Formula & Symmetry & Theory & Remark & Formation energy referenced to the C2/m phases of Ca₂Pd₆Ga and Sr₂Pd₆Ga [meV per atom] \\
\hline
intermetallic SrCaPd₆Ga & No. 8 & LDA & doubtful: it includes the strain energy of another functional's geometry & 3.749 \\